First-principles data

We ran optB88-vdW//r²SCAN+rVV10 on the reaction Ge2H6 → GeH3* + GeH3* on clean p(2×2)-reconstructed Ge(100) surface with asymmetric dimers (1.28 nm² surface unit cell) (remark: not checked against measurements; other bonds change too) and found that its ΔE_r for forming the adsorbed products from the non-interacting reactants is -0.42 eV.
When V_O containing one H in a-InGaZnO4 (In-bound H in charge state -1, bond length 1.71 Å, min. H···O separation 2.49 Å) is calculated with r2SCAN (remark: a learned potential made the glass; this method's wavenumbers just missed their lab check), the largest harmonic wavenumber of the hydrogen vibrations is 1818 1/cm and the q_Bader(H) is -0.36 e.
We ran ωB97X-D3(BJ) on the transition state of the gas-phase oxidative addition CoCp(CO) + CH3CH2I → Co(C2H5)CpI(CO) (on the triplet potential energy surface) and found that its imaginary frequency ν‡ (absolute value) is 354 1/cm, its cobalt–hydrogen interatomic distance for the additional bond joining the reactants is 1.79 Å, its Mayer bond order (MBO) of the additional Co–H bond linking the reactants is 0.23, its net charge of the first reactant fragment from Hirshfeld population analysis is -0.03 e and its sum of atomic spin populations over the first reactant is 2.08.
When the gas-phase ion-pair formation e⁻ + Ge(NMe2) → Ge⁺ + NMe2⁻ + e⁻ is calculated with B2GP-PLYP-D3(BJ)//ωB97X-D3(BJ) (remark: not checked against measurements), the thermodynamic threshold (T = 0 K) is 10.52 eV.
We ran r2SCAN on antipolar ZrO2 (orthorhombic, Pbca, No. 61) with cation-site occupancies of 6.25% Y and 3.12% Ti and a compensating O-site vacancy fraction of 1.56% (cell and ions relaxed to zero stress, single Zr29Y2TiO63 SQS cell) (remark: not checked against measurements) and found that its shortest pseudocubic lattice parameter is 5.071 Å, its intermediate-length cell edge in the pseudocubic setting is 5.100 Å and its longest pseudocubic lattice parameter is 5.276 Å.
When a Cl atom (bonded to Hf, and to Ru of the surface; one of 2 alike) of intact adsorbed HfCp2Cl2 on (2×2)-O_hcp/Ru(0001) at θ_O = 0.25 (coverage = 0.99/nm2) is calculated with r²SCAN+rVV10, the internuclear distance of the chlorine-hafnium bond is 2.70 Å, the r(Cl_ads–Ru_surf) is 2.48 Å and the z − z(top heavy atom of the adsorbate-free surface) is 1.2 Å.
When the Ge(GeH3)2F-H + HO2⁻ reaction (aqueous Ge–H oxidation, Ge cluster model) (3 extra explicit H2O, [etchant] = 1 M, multistep oxidation pathway) is calculated with ωB97M-V/SMD//B3LYP-D4 (remark: this method missed its lab check), the Gibbs free energy of association of the separated reactants into the reactant complex at 25 °C is 10.2 kJ mol⁻¹, the ΔG of the adduct intermediate with respect to the separate reactants at 25 °C is -13.3 kJ mol⁻¹ and the Gibbs energy ΔG of the post-reactive complex relative to the reactants at infinite separation (25 °C) is -382.5 kJ mol⁻¹.
We ran rev-vdW-DF2 on Sn in place of one Si atom 0.6 Å below the Ni-terminated δ-Ni2Si(100) surface (axes b < a < c, Sn relaxes off the site) (remark: this method missed its lab check on pure metals) and found that its solute segregation energy (zero at the corresponding site 3.5 Å deep, negative where this site is more stable) is -1.31 eV.
We ran r2SCAN on interstitial hydrogen in amorphous indium zinc oxide (In:Zn = 1:2) (+1 charge, hydroxyl H on an O linked to Zn at 1.97, 2.02, 2.19 Å, next O at 2.63 Å from H) (remark: a learned potential made the glass; this method's wavenumbers just missed their lab check) and found that its ω(O-H), harmonic stretch is 3695 1/cm, its O-H bond length is 0.969 Å and its q_Bader(H) is 0.57 e.
When breakdown of CCHCO already adsorbed on cobalt (0001) into CHC* and CO* is calculated with harmonic transition-state theory on RPBE//rev-vdW-DF2, the log₁₀ of the forward rate constant k_f (s⁻¹) at 200 °C is 9.1, the log₁₀ of the forward rate constant k_f (s⁻¹) at 300 °C is 9.9, the log₁₀ of the forward rate constant k_f (s⁻¹) at 400 °C is 10.5 and the log10 of the site-normalized backward rate constant in s⁻¹ at unit coverages, 300 °C is 0.6.
We ran r2SCAN on an O atom (bonded to 1 In, 1 Ga and 1 Zn; 3.11 Å from the defect) at an O vacancy (charge 0; the missing O was bonded to 2 In and 2 Zn; nearest metals Zn at 1.7 Å, In at 2.2 Å, In at 2.6 Å, Zn at 3.0 Å and Ga at 3.1 Å) in amorphous oxide with a metal composition of In:Ga:Zn = 1:1:2 (remark: not checked against measurements; a learned potential made the glass; with the core hole its sign may differ) and found that its initial-state O 1s core-level binding energy shift relative to the O average in the defect-free film is 0.23 eV and its initial-state chemical shift of the O 1s XPS binding energy from the same atom's defect-free value is 0.36 eV.
We ran r²SCAN+rVV10 on Ba-Nb co-doped m-HfO2 (P21/c), 3.12 cat% Ba and 6.25 cat% Nb (cell and ions relaxed to zero stress, single Hf29Nb2BaO64 SQS cell) and found that its mean static dielectric constant at fixed strain is 19.0, its lowest eigenvalue of the clamped static dielectric tensor is 15.1, its middle eigenvalue of the static dielectric tensor at fixed strain is 20.1 and its maximum principal static dielectric constant, strain-clamped is 21.7.
When Si(nPr)(OMe)3 adsorbed on Si(100)-(2×1), with one H on each dimer atom (molecularly adsorbed at 0.42 per nm²) is calculated with HSE06-D3//r²SCAN+rVV10 (remark: not checked against measurements), the energy of adsorption, negative when adsorption is favorable is -0.62 eV.
When lone Hf atom on a substrate-free pristine InSe single layer (TS for passing through the sheet) is calculated with r²SCAN+rVV10, the distance from the sheet's mid-plane is 0.00 Å, the Hf Bader charge is 1.46 e, the Hirshfeld spin moment of Hf is 0.00 μB, the total magnetic moment is 0 μB, the closest Hf–Se distance is 2.68 Å and the closest Hf–In distance is 2.82 Å.
When gaseous GaMe(NH2) (name: amido(methyl)gallium) is calculated with ωB97X-D3(BJ), the stockholder (Hirshfeld) charge on Ga is 0.33 e, the Hirshfeld partial charge on the methyl (Me) ligand is -0.14 e, the Hirshfeld fragment charge of the amide (NH2) ligand is -0.19 e, the net Hirshfeld spin population at the Ga site is 0.76, the spin population on the CH₃ ligand from Hirshfeld analysis is 0.17 and the Hirshfeld N_α − N_β for the amido ligand is 0.08.
We ran rev-vdW-DF2 on the reaction Al(C2H5)2(dmap)* → Al(C2H5)(dmap)* + C2H5* on Al-terminated θ-CuAl2(001) (dmap: 1-dimethylamino-2-propoxide) (remark: this method missed its lab check; the barrier may be far too high, as the path may not begin at the reactant's lowest pose) and found that its transition-state energy relative to the adsorbed reactant is 0.99 eV and its E_TS relative to the gas-phase reactant is -0.81 eV.
We ran RPBE ΔSCF on r²SCAN+rVV10 geometries on a Cl atom (bonded to 3 Rh of the surface) of reacted NbCl5 (split into Cl4Nb (on Rh) and Cl (on Rh)) on bare Rh(111) (coverage 1.01 per nm²) (remark: its lab check passed, but had no case like this; other products may be lower) and found that its Cl 2p3/2 binding energy (referenced to the Fermi level, calibrated to one measured line) is 198.66 eV.
We ran r2SCAN on bulk GaN (P63mc) in which cadmium occupies 2.78% of the gallium positions (impurity density 1.2×10²¹ cm⁻³) (regularly spaced neutral dopants, constrained to the pristine r2SCAN cell, no SO coupling) (remark: not checked against measurements; its carriers are neither clearly free nor bound; the valence band edge is ill-defined) and found that its calculated mean energy of the minority-spin in-gap impurity band above the valence band maximum is 0.16 eV, its calculated lower edge of the spin-down (minority) in-gap impurity band relative to E_V is 0.07 eV, its calculated top of the minority-spin in-gap impurity band relative to the VBM is 0.30 eV, its minority-spin in-gap impurity band filling is 18 %, its in-gap IB weight on Cd (minority spin, ↓) is 11 % and its contribution from the neighbours of Cd to the impurity band in the band gap (minority spin) is 41 %.
We ran r²SCAN+rVV10//rev-vdW-DF2 on Al(N(CH3)2)Cp adsorbed on Al-terminated γ-TiAl(110) (remark: the same calculation in rev-vdW-DF2 missed its lab check; the slab's lower magnetic state isn't used) and found that its formation energy ΔE_f with respect to solid aluminum and gaseous CH4, NH3 and H2 is 6.20 eV.
When the gas-phase reaction Zr(NHMe)(NMe2)3 → ZrH(NMe2)3 + HN=CH2 is calculated with ωB97M-V//PBE0-D3(BJ) (remark: not checked against measurements), the reaction enthalpy ΔH_r at T = 298 K is 192.8 kJ mol⁻¹, the reaction Gibbs energy, Δ_rG, at T = 298 K and p = 1 bar is 150 kJ mol⁻¹, the reaction Gibbs energy, Δ_rG, at T = 500 K and p = 1 bar is 119 kJ mol⁻¹ and the reaction Gibbs energy, Δ_rG, at T = 700 K and p = 1 bar is 87 kJ mol⁻¹.
We ran PBEsol on r²SCAN geometries on vacancy-mediated Si diffusion in RuAl (Pm-3m) (substitutional on the Al site, paired with V_Al) (remark: not checked against measurements; a structure wasn't relaxed in its final electronic state; the vacancy wasn't relaxed in its final electronic state) and found that its solute–vacancy binding energy (positive = attractive) is 0.01 eV.
We ran scalar-relativistic MP2 on an isolated pair of neutral Si and Cl atoms (lowest electronic state found, relative to the separate atoms) (remark: not checked against measurements) and found that its pair potential V(r) at r = 0.9 Å is 101.6 eV, its pair potential V(r) at r = 1 Å is 68.47 eV, its pair potential V(r) at r = 1.1 Å is 44.14 eV, its pair potential V(r) at r = 1.2 Å is 26.85 eV, its pair potential V(r) at r = 1.3 Å is 15.12 eV and its pair potential V(r) at r = 1.4 Å is 7.422 eV.
We ran rev-vdW-DF2 on CoH(PF3)2 on the mixed aluminum/cobalt-terminated CoAl (110) surface (remark: some starts fell apart, so it may be short-lived) and found that its shortest adsorbate-surface Co-Co bond length is 2.41 Å, its nearest-neighbour Co_ads–Al_surf distance is 2.50 Å, its nearest-neighbour H_ads–Co_surf distance is 1.60 Å, its longest intra-adsorbate Co-P bond length is 2.06 Å, its longest intra-adsorbate F-P bond length is 1.59 Å and its internal Co-H bond length of the adsorbate is 1.66 Å.
We ran harmonic transition-state theory on RPBE//rev-vdW-DF2 on the reaction TaCp(CO)4* → Ta(CO)4* + (Cp)* on Si-terminated TaSi2(10-12) (remark: the surface itself rearranges; DFT didn't follow the whole path; the reactant is unbound in this method, so this means little) and found that its log₁₀ of the forward rate constant k_f (s⁻¹) at 200 °C is 3.6, its log₁₀ of the forward rate constant k_f (s⁻¹) at 300 °C is 5.4 and its log₁₀ of the forward rate constant k_f (s⁻¹) at 400 °C is 6.6.